Compound	Symmetry	System	Theory	Remark	Eigenvalue of the ¹³⁹La hyperfine interaction tensor with the smallest absolute value [MHz]	Intermediate-magnitude principal value of the ¹³⁹La hyperfine tensor [MHz]	Lanthanum-139 principal hyperfine constant Azz (largest in magnitude) [MHz]
hexagonal La2O3	P-3m1	vacancy of O next to a vacancy of O, charge -3, spin 3/2, on the O site with 4 La at a mean 2.39 Å and the O site with 4 La at a mean 2.39 Å, about C2h symmetry, nucleus: La with 5 O at 2.40 to 2.90 Å, with the most spin, mean of 2 alike	HSE06 hybrid DFT	hardly checked against measurements for such a metal; the ground state is unsure; the orbital term is left out, and may be large; the isotropic part lacks core polarization	127	131	146